DFT results

Calculations on cerium-doped HfO$_{2}$, antipolar orthorhombic phase (Pbca), dopant concentration 12.5% of cation sites (epitaxially strained to the (001) plane of the polar phase at 0% biaxial strain, in its own lowest-energy orientation, single Hf$_{28}$Ce$_{4}$O$_{64}$ SQS) with r²SCAN+rVV10 yield a CN_eff(Ce) of 6.8, an average bond length of Ce of 2.268 angstrom, a CN_eff(Hf) of 6.8, an average bond length of Hf of 2.142 angstrom, a CN_eff(O) of 3.4 and an average bond length of O of 2.151 angstrom.